At the PET-OMAD-S (machine-learned potential) level, triclinic ordered In₀.₂₅Ga₀.₇₅P₀.₂₅Sb₀.₇₅ (space group P1, no. 1) (remark: without LO-TO splitting) shows a maximum zone-center phonon frequency (no LO-TO splitting) of 304 1/cm. According to MACE-MPA-0 (machine-learned potential), monoclinic Ca₈Sr₄Ba (space group C2/m, no. 12) (remark: without LO-TO splitting) has a maximum zone-center phonon frequency (no LO-TO splitting) of 135 1/cm.